Calculated properties

- Li + I⁺ dissociation channel of gas-phase LiI⁺: ωB97M-V//ωB97X-D3(BJ) (remark: not checked against measurements) energy change on dissociation at 0 K 5.65 eV
- the gas-phase dissociation HfH2F2⁺ (rearranged) → HfH2F + F⁺: ωB97M-V//ωB97X-D3(BJ) (remark: not checked against measurements; a structure keeps a stray imaginary mode) energy change on dissociation at 0 K 15.26 eV